Simulation summary

| compound | symmetry | functional | result |
|---|---|---|---|
| PrPd2Ga | Pnma, no. 62 | r2SCAN meta-GGA | interband ε2 at 0.5 eV 69; interband ε2 at 0.75 eV 42; interband ε2 at 1 eV 33; interband ε2 at 1.25 eV 23; interband ε2 at 1.5 eV 27; interband ε2 at 2 eV 17 |
| RbCuZrTe2S | Cmcm, no. 63 | r2SCAN+rVV10 | Drude plasma frequency 0.34 eV; √⟨v_F²⟩ 2.82 ×10⁵ m/s; minimum plasma frequency 0.10 eV; maximum plasma frequency 0.57 eV; figure of merit ρλ along the optimal transport axis 518 ×10⁻¹⁶ Ω m² |
| CoGaCr2O6 | R3, no. 146 | r2SCAN+U | nearest-neighbour Ga–O distance 1.91 angstrom; nearest-neighbour Co–O distance 1.93 angstrom; nearest-neighbour Cr–O distance 1.96 angstrom |
| GaAlTeS | P3m1 | r2SCAN+rVV10 | elastic stiffness C11 96.9 GPa; elastic stiffness C12 25.2 GPa; elastic stiffness C13 10.9 GPa; elastic stiffness C33 27.0 GPa; elastic stiffness C44 7.7 GPa; elastic stiffness C14 4.5 GPa |